Calculated properties

DFT (PBE) run on In3Na5O4 (space group Cmmm, #65), 5 GPa finished: N(E) within ~0.4 eV of E_F = 0.258 states/eV per atom
RPBE run on Co3NiSi8 (space group Cmmm, #65), (001) in-plane biaxial strain of -4.5% finished: N(E) within ~0.4 eV of E_F = 0.252 states/eV per atom